According to DFT (PBEsol), RbTeTl (Pnma) has a hole mass (harmonic mean over directions) of 1.046 m_e. According to DFT-LDA, ordered MgS0.2Te0.8 (R3m) has a hole mass (harmonic mean over directions) of 0.463 m_e.